Rh$_{2}$Mg$_{2}$La (space group I4/mmm); r²SCAN; g(E$_{F}$): 0.42 per eV per atom
AlInAg$_{2}$Pd$_{2}$Hf$_{2}$ (space group P$\bar{4}$m2); r²SCAN; average atomic basin volume of hafnium from Bader analysis: 14.0 Å^3; average atomic basin volume of palladium from Bader analysis: 21.7 Å^3; average atomic basin volume of silver from Bader analysis: 19.7 Å^3; average atomic basin volume of indium from Bader analysis: 18.6 Å^3; average atomic basin volume of aluminum from Bader analysis: 10.8 Å^3